* Nb (niobium) [Im-3m, no. 229], free-standing wire, 1.24 nm across and running along [111],, 19 atoms per period: r²SCAN (remark: magnetic here, unlike the bulk, perhaps spuriously) mean relative bond-length change Δd/d0 on relaxing the ideal bulk-truncated structure -2.1 %, largest center-to-center distance between atoms across the nanowire 10.3 Å
* TaN (tantalum nitride) [P-6m2, no. 187], free-standing wire, 1.14 nm across and running along [2-1-10],, Ta14N14 per period, 28 atoms in total: r²SCAN (remark: magnetic here, unlike the bulk, perhaps spuriously) mean relative bond-length change Δd/d0 on relaxing the ideal bulk-truncated structure -2.1 %, largest center-to-center distance between atoms across the nanowire 10.7 Å
* Mo (molybdenum) [Im-3m, no. 229], free-standing wire, 1.69 nm across and running along [100],, 45 atoms per period: r²SCAN mean relative bond-length change Δd/d0 on relaxing the ideal bulk-truncated structure -1.3 %, largest center-to-center distance between atoms across the nanowire 15.6 Å
* IrAl [Pm-3m, no. 221], free-standing wire, 1.17 nm across and running along [100],, Al12Ir12 per period, 24 atoms in total: r²SCAN mean relative bond-length change Δd/d0 on relaxing the ideal bulk-truncated structure -0.8 %, largest center-to-center distance between atoms across the nanowire 11.4 Å
* Au [Fm-3m], free-standing 0.57 nm diameter [100] nanowire, 6 atoms per repeat: r²SCAN (remark: partly reconstructed from the ideal cut) mean relative bond-length change Δd/d0 on relaxing the ideal bulk-truncated structure 0.2 %, largest center-to-center distance between atoms across the nanowire 3.5 Å
* Ag (silver) [Fm-3m, no. 225], free-standing wire, 0.48 nm across and running along [110],, 3 atoms per period: r²SCAN mean relative bond-length change Δd/d0 on relaxing the ideal bulk-truncated structure -2.6 %, largest center-to-center distance between atoms across the nanowire 2.9 Å
* RuSi (ruthenium monosilicide) [Pm-3m, no. 221], free-standing wire, 0.78 nm across and running along [110],, Ru8Si8 per period, 16 atoms in total: r²SCAN (remark: magnetic here, unlike the bulk, perhaps spuriously) mean relative bond-length change Δd/d0 on relaxing the ideal bulk-truncated structure -2.2 %, largest center-to-center distance between atoms across the nanowire 6.6 Å
* NiAl [Pm-3m], free-standing 1.07 nm diameter [111] nanowire, 38 atoms per repeat, as Al19Ni19: r²SCAN mean relative bond-length change Δd/d0 on relaxing the ideal bulk-truncated structure -1.2 %, largest center-to-center distance between atoms across the nanowire 9.2 Å
* Pd2Si (palladium silicide) [P-62m, no. 189], free-standing wire, 0.45 nm across and running along [0001],, Pd2Si2 per period, 4 atoms in total: r²SCAN (remark: partly reconstructed from the ideal cut) mean relative bond-length change Δd/d0 on relaxing the ideal bulk-truncated structure 0.8 %, largest center-to-center distance between atoms across the nanowire 3.1 Å
* Pt (platinum) [Fm-3m, no. 225], free-standing wire, 0.58 nm across and running along [111],, 12 atoms per period: PBEsol mean relative bond-length change Δd/d0 on relaxing the ideal bulk-truncated structure -2.4 %, largest center-to-center distance between atoms across the nanowire 4.3 Å
* MoSi2 [I4/mmm], free-standing 1.28 nm diameter [001] nanowire, 75 atoms per repeat, as Mo25Si50: r²SCAN (remark: magnetic here, unlike the bulk, perhaps spuriously) mean relative bond-length change Δd/d0 on relaxing the ideal bulk-truncated structure -1.1 %, largest center-to-center distance between atoms across the nanowire 12.6 Å
* Al3Sc [Pm-3m], free-standing 0.92 nm diameter [100] nanowire, 16 atoms per repeat, as Al12Sc4: r²SCAN mean relative bond-length change Δd/d0 on relaxing the ideal bulk-truncated structure -0.9 %, largest center-to-center distance between atoms across the nanowire 8.3 Å